Q: What does VASP (PBEsol, Makov-Payne) give for C in Al14Ga32In2N48 at −2% strain?
A: The ε(+/−) depth is -0.513 eV, the U (correlation energy) is 1.10 eV and the optical ionisation energy (E_opt) is 0.621 eV.

Task: estimate the VASP (PBEsol, Makov-Payne) result for S in Al48N48.
Answer: ε(+/−) depth -0.166 eV and U (correlation energy) 0.449 eV